Calculated properties

| Compound | Case | Functional | Remark | Result |
|---|---|---|---|---|
| non-crystalline HfO₂ with 6.7 surface OH groups per square nanometer | reaction Ge2H6 → GeH3* + GeH3*, 1.19 nm² cell, gas at 10 Pa | transition-state theory on optB88-vdW//r2SCAN+rVV10 | r2SCAN+rVV10 missed its lab check on sticking probabilities; a lower path may exist; one patch of a glass that a learned potential made; the product can fall back, so it assumes a further step that takes 1 s; with estimated vibrations | log10 of the net rate per site in s⁻¹, ignoring competing reactions (150 °C) -13.2; log10 of the net rate per site in s⁻¹, ignoring competing reactions (250 °C) -13.2; log10 of the net rate per site in s⁻¹, ignoring competing reactions (350 °C) -13.2; log10 of the net rate per site in s⁻¹, ignoring competing reactions (450 °C) -13.2 |
| bare W(110) slab | reaction Mo(CO)6 → Mo(CO)5* + CO* at a full inhibitor layer of aniline (bound by aniline → C6H6N* + ½ H2; 2.7 per nm²), 1.48 nm² cell, gas at 10 Pa | transition-state theory on optB88-vdW//r2SCAN+rVV10 | not checked against measurements; from a constrained structure, not a true saddle; the top may be a constrained point on the way into the layer; with estimated vibrations | log10 of the net rate per site in s⁻¹, ignoring competing reactions (150 °C) -0.9; log10 of the net rate per site in s⁻¹, ignoring competing reactions (250 °C) -1.3; log10 of the net rate per site in s⁻¹, ignoring competing reactions (350 °C) -1.5 |
| bare (100) face of TiN | reaction [C5HF6O2]* + Mo(CO)6 → [C5HF6O2]Mo(CO)5* + CO at a full inhibitor layer of hexafluoroacetylacetone (enol) (bound by Hhfac → C5HO2F6* + ½ H2; 2.8 per nm²), 1.78 nm² cell, gas at 10 Pa | transition-state theory on optB88-vdW//r2SCAN+rVV10 | not checked against measurements; from a constrained structure, not a true saddle; its electronic state is in doubt; the final products' energy is unknown; with estimated vibrations | log10 of the net rate per site in s⁻¹, ignoring competing reactions (150 °C) -55.7; log10 of the net rate per site in s⁻¹, ignoring competing reactions (250 °C) -45.4; log10 of the net rate per site in s⁻¹, ignoring competing reactions (350 °C) -38.4 |
| hydrogen-terminated silicon (110) surface with one H atom on each topmost Si | reaction RuCp2 → Ru(C5H5)* + C5H5* (opening one of the surface's Si-Si bonds; RuCp2 = bis(cyclopentadienyl)ruthenium), 1.25 nm² cell, gas at 10 Pa | transition-state theory on rev-vdW-DF2//r2SCAN+rVV10 | this method missed its lab check on sticking probabilities; from a constrained structure, not a true saddle; the product isn't quite the equation's; with estimated vibrations | log10 of the net rate per site in s⁻¹, ignoring competing reactions (150 °C) -32.2; log10 of the net rate per site in s⁻¹, ignoring competing reactions (250 °C) -25.9; log10 of the net rate per site in s⁻¹, ignoring competing reactions (350 °C) -21.5; log10 of the net rate per site in s⁻¹, ignoring competing reactions (450 °C) -18.4 |
| non-crystalline SiO₂ with 4.1 surface OH groups per square nanometer | reaction O-H* + SiH2I2 → O-SiHI2* + H2 at a full inhibitor layer of (dimethylamino)trimethylsilane (bound by SiMe3(NMe2) + H* → SiC3H9* + C2H7N; 2.8 per nm²), less one molecule per cell,, 1.45 nm² cell, gas at 10 Pa | transition-state theory on ωB97M-V//r2SCAN+rVV10 | not checked against measurements; a higher saddle may lie on the way; an unconfirmed saddle; one patch of a glass that a learned potential made; the slab has a lower form; with estimated vibrations | log10 of the net rate per site in s⁻¹, ignoring competing reactions (250 °C) -13.3; log10 of the net rate per site in s⁻¹, ignoring competing reactions (400 °C) -10.6; log10 of the net rate per site in s⁻¹, ignoring competing reactions (550 °C) -8.8 |
| H/Ru(0001) (θ = 1 ML, fcc hollows) | reaction Hf(NMe2)4 → C8H23HfN4* + H* (by C-H scission; Hf(NMe2)4 = tetrakis(dimethylamido)hafnium), 1.01 nm² cell, gas at 10 Pa | transition-state theory on rev-vdW-DF2//r2SCAN+rVV10 | this method missed its lab check on sticking probabilities; another reaction may be faster; assumes that the H is carried off; from a constrained structure, not a true saddle; with estimated vibrations | log10 of the net rate per site in s⁻¹, ignoring competing reactions (150 °C) -4.6; log10 of the net rate per site in s⁻¹, ignoring competing reactions (250 °C) -4.2; log10 of the net rate per site in s⁻¹, ignoring competing reactions (350 °C) -4.0; log10 of the net rate per site in s⁻¹, ignoring competing reactions (450 °C) -3.8 |
| bare Cu(111) slab | reaction C3H7O* + H2 → iPrOH + H* at a full inhibitor layer of isopropanol (bound by iPrOH → C3H7O* + ½ H2; 3.4 per nm²), 1.48 nm² cell, gas at 10 Pa | transition-state theory on optB88-vdW//r2SCAN+rVV10 | r2SCAN+rVV10 missed its lab check on layers' densities and losses | log10 of the net rate per site in s⁻¹, ignoring competing reactions (150 °C) -3.8; log10 of the net rate per site in s⁻¹, ignoring competing reactions (250 °C) -2.5; log10 of the net rate per site in s⁻¹, ignoring competing reactions (350 °C) -1.7; log10 of the net rate per site in s⁻¹, ignoring competing reactions (450 °C) -1.1 |